First-principles data

## orthorhombic PbZnS2 (Pmn21)
PET-OMAD-S (machine-learned potential) results
formation energy from the elements: -0.61 eV atom⁻¹

## tetragonal Ca2CoPtN (P4/mmm)
GGA-PBEsol results
frequency of the lowest Γ-point optical mode (negative values denote imaginary frequencies): 36.03 cm-1

## trigonal Cs2RbBr3 (P-3m1)
mBEEF results
V/N: 47.5 Å3/atom

## Al (Fm-3m), -3.6% uniaxial strain along [111], other dimensions held
r²SCAN results
remark: doubtful: the k-mesh, or the interpolation on it, may be too coarse
total energy per atom referenced to zero strain: 12.21 meV atom⁻¹
longitudinal stress in uniaxial tension (+) or compression (−): -7.625 GPa

## cubic Co4Ti3Mn (Im-3m)
GGA-PBEsol results
remark: without LO-TO splitting
highest-frequency Γ mode without LO–TO splitting: 312 cm-1

## sudovikovite (platinum diselenide), +1.5% uniaxial deformation along [11-20], cell otherwise fixed
rVV10 results
frequency of the lowest Γ-point optical mode (negative values denote imaginary frequencies): 146.6 cm-1

## trigonal Li2SrPbAs2 (P-3m1), using the Li2SrPbSb2 cell parameters
HSE06+BSE results
median optical transition energy: 2.014 eV

## cubic calcium indate (CaIn2O4) (Fd-3m), ε_biax = -3.6% in the (001) plane, all other strains zero
DFT-LDA results
theoretical electronic band gap: 2.32 eV
experimental value: unstrained CaIn2O4 (Pnma): band gap 3.2 eV (powder, approximate, RuO2-loaded photocatalyst)

## tetragonal LaLuS2 (P4/mmm)
HISS results
V/N: 22.5 Å3/atom

## monoclinic AuPS2 (Pm)
r2SCAN+D3(BJ) results
theoretical electronic band gap: 0.87 eV

## KAuI2 (P63/mmc)
r²SCAN results
total (electronic + ionic) dielectric constant: 3.7

## orthorhombic MgScPt (Cmcm), -3% (001) biaxial strain
GGA-PBEsol results
V/N: 17.8 Å3/atom